Formula	Space group	Case	Method	Remark	Result
Al-doped ferroelectric HfO2 (Pca21, 6.25% cation substitution, 1.56% of O sites vacant for charge compensation) with dopants filling adjacent (001) cation planes one after another	-	zero external stress, Hf30Al2O63 periodic cell, one domain, index 1 for the long axis and 3 for the polar axis, pointing along P relative to fluorite	HSE06	not checked against measurements	elastic stiffness coefficient c11 (Voigt notation) 305 GPa; elastic stiffness coefficient c22 (Voigt notation) 401 GPa; elastic stiffness coefficient c33 (Voigt notation) 397 GPa; elastic stiffness coefficient c23 (Voigt notation) 126 GPa; elastic stiffness coefficient c13 (Voigt notation) 78 GPa; elastic stiffness coefficient c12 (Voigt notation) 118 GPa
diamond cubic Si	Fd-3m	Ir on Si's site, charge 0, spin 1/2, about C3v symmetry, nucleus: Si with 1 Ir at 2.31 Å and 3 Si at 2.35 to 2.39 Å, 2.31 Å from the atom with the most spin, mean of 3 alike	DD-PBE0 on HSE06 geometries	-	spin-up minus spin-down electron count in the atom's Voronoi cell 0.047 electrons
reaction InCl2(PH3)(g) + e⁻ → InCl(PH3)⁺(g) + Cl⁻(g) + e⁻	-	-	B2GP-PLYP-D3(BJ)//ωB97X-D3(BJ)	not checked against measurements	Eth (thermochemical, 0 K) 6.80 eV
surface-hydroxylated m-HfO2(-111) (2.3 OH_t and 2.3 OH_br per nm²)	-	W atom (in F5W; bonded to 5 F, and to 2 O of the surface) of the adsorbed product of the step O-H* + WF6 → O-WF5* + HF, adsorbed at an areal density of 0.76/nm²	HSE06 ΔSCF on r2SCAN+rVV10 geometries	its lab check passed, but had no case like this; its calibration, in a metal, may not carry over; the product may have lower forms; less sure, as electrons probably drifted into a level that the hole pulls down; functionals disagree widely; less sure for a transition metal in a compound	W 4f7/2 BE (vs. E_vac of the adsorbate-free surface, one-point calibration to experiment) 42.32 eV
gas-phase ion-pair formation e⁻ + Ru(dmbd) → Ru⁻ + dmbd⁺ + e⁻	-	dmbd: 2,3-dimethylbutadiene	r2SCAN-D4//ωB97X-D3(BJ)	not checked against measurements; an atom's spin-orbit lowering may be too small	Eth (thermochemical, 0 K) 9.86 eV
tetragonal P42/nmc phase of Hf0.5Zr0.5O2 with Y (3.12% of cation sites) and Gd (3.12% of cation sites), charge-balanced by vacancies on 1.56% of the O sublattice	-	no applied stress, one SQS realization with cell contents Hf15Zr15YGdO63	HSE06	not checked against measurements	shortest axis of the pseudocubic unit cell 5.086 angstrom; pseudocubic lattice parameter bpc, with apc ≤ bpc ≤ cpc 5.094 angstrom; pseudocubic long-axis length 5.177 angstrom
gas-phase reaction Mo(NtBu)2(StBu)2 → Mo(NtBu)2(StBu) + StBu	-	-	r2SCAN-D4//PBE0-D3(BJ)	not checked against measurements	BDE at 298 K 336.2 kJ/mol
hexagonal Rh6Sn5B2	P-62m	r²SCAN geometry	r2SCAN + spin-orbit coupling	-	average carrier speed at the Fermi level 5.63 ×10⁵ m/s
gas-phase dissociative electron attachment e⁻ + AlH3(PMe3) → AlH3⁻ + PMe3	-	-	ωB97M-V//ωB97X-D3(BJ)	not checked against measurements	Eth (thermochemical, 0 K) 0.81 eV
monoclinic HfO2(010) sandwiched between TiN(001) electrodes with an excess of 7.5 O atoms/nm²	-	O atom (bonded to 3 Hf at 2.07 to 2.23 Å and 1 La at 2.30 Å; bonded to the added La; 4.8 Å into the monoclinic HfO2(010) from the electrode's outer plane) at La on Hf's site (3.0 Å into the monoclinic HfO2(010) from the electrode's outer plane) in a stack	r2SCAN ΔSCF	atoms' shifts narrowly missed their lab check; one small model of the interface; includes a wider rearrangement of the stack; the oxide's binding energies are probably too high	O 1s core-electron binding energy (CEBE) from the Fermi level, with one-line calibration to experiment 530.23 eV
freestanding Hf0.5Zr0.5O2 membrane with (101) faces and 5 cation layers, derived from the monoclinic P21/c polymorph	-	Hf and Zr alternating from plane to plane, clean and uncapped	HSE06 on r2SCAN+rVV10 geometries	not checked against measurements; the k-mesh can miss a band edge	χ (from bulk CBM, face with higher E_vac) 2.67 eV; Eea relative to the bulk conduction-band edge (face with the lower vacuum energy) 1.92 eV
gas-phase reaction Mo(iPr-amd)3 + NH3 → Mo(NH2)(iPr-amd)2 + HiPr-amd	-	iPr-amd: N,N'-diisopropylacetamidinato	ωB97M-V//PBE0-D3(BJ)	not checked against measurements; a ground state's spin is unsure	ΔH(298 K) of reaction 128.3 kJ/mol; reaction Gibbs free energy at 298 K and 1 bar 102 kJ/mol; reaction Gibbs free energy at 500 K and 1 bar 85 kJ/mol; reaction Gibbs free energy at 700 K and 1 bar 68 kJ/mol
gas-phase dissociation Ru(C4H6)(CO)3⁻ (rearranged) → Ru(CO)3⁻ + 1,3-C4H6	-	ligand: butadiene	ωB97M-V//ωB97X-D3(BJ)	not checked against measurements	dissociation energy at 0 K 1.49 eV
extra H atom at an interstitial site near the amorphous Al2O3/amorphous InGa3Zn2O8 interface	-	on the a-Al2O3 side, 2.6 Å from interface 1, bonds: 1 O at charge +1, 1 Al at charge -1	HISS	one site in one model; shallow levels aren't counted	stable charge q between the valence and conduction band edges of a-InGa3Zn2O8 1 e
the Al vacancy on La-terminated C15 Al2La(331)	-	ideal cut, lowest-energy termination	PBEsol	the same calculation in r2SCAN missed its lab check on pure metals' adatoms; this ideal face wouldn't be stable in equilibrium	migration energy barrier in the [-110] direction 1.26 eV; ΔEf + ΔEm for diffusive transport along [-110], stoichiometric crystal at 300 °C 1.72 eV; migration energy barrier Em along [-110] with respect to the path's lowest metastable configuration 0.80 eV
cubic Cu	Fm-3m	freestanding (100) thin film (t = 0.72 nm), slab of 4 atomic layers, ordered O adlayer (7.8 atoms/nm²) on the top surface	PBEsol on rescaled r2SCAN geometries	-	electronic density of states D(EF) per atom of the conducting material 0.366 states/(eV atom)
beta-Si3N4	P63/m	point defect Y_Si, total magnetic moment 1 μB for q = -2 and 0 μB for q = -3, metastable configuration at q = -2	r2SCAN	one charge is never the lowest (negative U); such values missed their lab check	Franck–Condon relaxation energy in charge state -2 after a vertical transition from charge state -3 1.93 eV; SHR in charge state -2, from the geometry of charge state -3 43; effective phonon energy ħΩ in charge state -2, along the -2/-3 configuration coordinate 41 meV; Franck–Condon relaxation energy in charge state -3 after a vertical transition from charge state -2 1.57 eV; SHR in charge state -3, from the geometry of charge state -2 38; effective phonon energy ħΩ in charge state -3, along the -2/-3 configuration coordinate 38 meV
SiO2 (amorphous, dried, strained and exposed Si, free OH: 1.4/nm²)	-	O atom (bonded to H and O, and to Si of the surface; donating an H bond to O) of intact adsorbed H2O2, adsorbed at an areal density of 0.69/nm²	r2SCAN ΔSCF on r2SCAN+rVV10 geometries	not checked against measurements; one small patch, and a learned potential made the glass; the surface is metastable, as it has a lower form; less sure, as electrons probably drifted into a level that the hole pulls down	ΔEB(O 1s) relative to gas-phase H2O2 (O bonded to H and O) 0.77 eV; final-state (screening) part of the O 1s shift (relative to O bonded to H and O in gaseous H2O2) -1.77 eV
BH2N(C(CH3)(NCH3))(CH3) adsorbed on Ru(0001)	-	-	rev-vdW-DF2	-	d_min(B–Ru), adsorbate B to surface Ru 2.18 angstrom; d_min(H–Ru), adsorbate H to surface Ru 1.77 angstrom; d_min(N–Ru), adsorbate N to surface Ru 2.14 angstrom; d_min(C–Ru), adsorbate C to surface Ru 2.15 angstrom; length of the longest B-H bond within the adsorbed species 1.35 angstrom; B-N bond length of the adsorbed species 1.50 angstrom
an adlayer of EtCp on Ni/Si-terminated NiSi(010) (axes b < a < c)	-	1.16 nm² cell	rev-vdW-DF2	-	work function at a coverage of 3.5 per nm² 3.75 eV; average net Bader charge on each adsorbate at 3.5 nm^-2 -1.31 e; work function at a coverage of 4.3 per nm² 3.63 eV; average net Bader charge on each adsorbate at 4.3 nm^-2 -0.99 e
tetragonal (P42/nmc) ZrO2 doped with 25 at.% Ce (cation basis)	-	no applied stress, one SQS realization with cell contents Zr24Ce8O64	r2SCAN+rVV10	this method missed its lab check	average low-frequency dielectric constant at constant strain 44.3; lowest principal static dielectric constant at constant strain 23.6; intermediate principal value of the clamped static dielectric tensor 51.0; highest principal static relative permittivity at constant strain 58.3
gas-phase reaction RuCpEt(CO)2 + SiH4 → RuCpH(CO)2 + SiH3Et	-	-	ωB97M-V	the program warned about an electronic state	transition-state imaginary wavenumber (magnitude) 569 cm-1; r‡(Si···H), breaking 1.568 angstrom; r‡(Ru···C), breaking 3.003 angstrom; transition-state Ru-H bond length (bond being formed) 2.215 angstrom; transition-state C-Si bond length (bond being formed) 2.364 angstrom
reaction Ti(CH3)2Cp2* → Ti(cyclo[CCHCHCHCH])(CH3)2(Cp)* + H* on Si-terminated C49-TiSi2(021) (axes a < c < b)	-	-	rev-vdW-DF2	this method missed its lab check; the barrier may be far too high, as the path may not begin at the reactant's lowest pose	activation barrier relative to the adsorbed reactant 1.48 eV; ETS − E(gas-phase reactant) 0.22 eV
isolated neutral Cu–Cu atom pair	-	collision treated classically, repulsive wall only, lowest state found, as a function of relative translational energy	scalar-relativistic PBE0	not checked against measurements	momentum transfer cross-section σmt at a collision energy of 100 eV 3.47 Å²; momentum transfer cross-section σmt at a collision energy of 300 eV 2.17 Å²; momentum transfer cross-section σmt at a collision energy of 1000 eV 1.14 Å²; momentum transfer cross-section σmt at a collision energy of 3000 eV 0.589 Å²
P21/c ZrO2 with 6.25% of the cations replaced by Ga, charge-balanced by O vacancies at 1.56% site concentration	-	in-plane lattice fixed to the polar phase's (001) plane at -3% biaxial strain, most stable orientation of this phase, one Zr30Ga2O63 special quasirandom structure	r2SCAN+rVV10	-	V/N_cation 33.58 Å³; average in-plane stress (positive = tensile, negative = compressive) -12.4 GPa
cubic TiN	Fm-3m	freestanding (110) thin film (t = 2.99 nm), thickness 20 ML, temperature 300 K, current direction [1-10], resolved by atomic-sphere weights	r2SCAN	-	relative contribution of atomic layer 1 from the top (titanium and nitrogen) to the ballistic conductance 7.5 %; relative contribution of atomic layer 2 from the top (titanium and nitrogen) to the ballistic conductance 4.0 %; relative contribution of atomic layer 3 from the top (titanium and nitrogen) to the ballistic conductance 3.6 %; relative contribution of atomic layer 4 from the top (titanium and nitrogen) to the ballistic conductance 5.0 %; relative contribution of atomic layer 5 from the top (titanium and nitrogen) to the ballistic conductance 4.9 %; relative contribution of atomic layer 6 from the top (titanium and nitrogen) to the ballistic conductance 4.7 %
Zn and Hf co-doped wurtzite Al0.75Sc0.25N (4.17% and 4.17% of cation sites, respectively)	-	no applied stress, one SQS realization with cell contents Al32Sc12Hf2Zn2N48	HSE06	not checked against measurements	a-axis length 3.251 angstrom; unit-cell parameter c 5.012 angstrom
bare Ru(0001) versus hydroxylated monoclinic ZrO2(-111), with 4.5 bridging OH per nm²	-	initial uptake of (ethylcyclopentadienyl)(pyrrolyl)ruthenium with no inhibitor, precursor at 10 Pa	transition-state theory on optB88-vdW//r2SCAN+rVV10 (no better than guessing on published processes)	r2SCAN+rVV10 missed its lab check on sticking probabilities; first steps on ideal surfaces, not a film's selectivity; the limits are for a further step that takes 1 s or no time; this approach missed its lab check on selectivity; uptake on Ru(0001) may be too high; uptake on ZrO2 is rough	lower bound on the base-10 logarithm of the uptake rate on Ru(0001) relative to ZrO2 at 250 °C 0.0; upper estimate of log10 of the uptake rate on Ru(0001) relative to ZrO2 at 250 °C 2.8
gas-phase dissociation RhCp(CO)(NMe3) → RhCp(CO) + NMe3	-	-	ωB97M-V//ωB97X-D3(BJ)	not checked against measurements; a ground state's spin is unsure	bond cleavage energy at 0 K 1.42 eV
cubic Al	Fm-3m	Ru_Al-O_i pair, 108-atom host supercell	RPBE on rescaled r2SCAN geometries	not checked against measurements; takes r2SCAN's k-mesh correction, which is too large for this functional; may not be converged with the k-mesh; only an order of magnitude, with no vibrational entropy	log₁₀ K_pair at 100 °C (dilute-limit equilibrium ratio of pair concentration to the product of isolated-solute concentrations, all per host atom) 2.1; log₁₀ K_pair at 400 °C (dilute-limit equilibrium ratio of pair concentration to the product of isolated-solute concentrations, all per host atom) 1.8
Ga2O3 with an amorphous structure	-	Ga atom (bonded to 5 O; 3.76 Å from the defect) at an O vacancy holding one H (charge -1; as H on metal; the missing O was bonded to 3 Ga; nearest metals Ga at 1.7 Å, Ga at 1.9 Å, Ga at 2.3 Å, Ga at 3.4 Å and Ga at 3.6 Å)	r2SCAN	such values missed their lab check; a learned potential made the glass; metals trap two of the electrons, and in HSE06 such forms are almost never as stable as charge +1	⁷¹Ga QCC (C_Q) 19.9 MHz; EFG asymmetry parameter η 0.55
SiH2Cl2 on clean W(110)	-	0.88 intact molecules per nm²	RPA@PBEsol//r2SCAN+rVV10	not checked against measurements; the RPA's k-mesh may be too coarse; at best metastable, as a reacted form is lower in r2SCAN+rVV10	adsorption energy (negative if bound) -2.53 eV